Simulation summary

isolated Mo adatom on Mg(0001) at an A step (square microfacet)
functional: DFT (PBEsol)
remark: the same calculation in r2SCAN+rVV10 missed its lab check on barriers; the adatom is metastable, as it's lower once it enters or rearranges the surface
edge-diffusion activation barrier at the lower step edge (hop mechanism): 0.409 eV
activation energy for hopping down over the step edge, starting at the upper edge: 0.615 eV
activation energy for step descent via the exchange mechanism, starting at the upper edge: 0.001 eV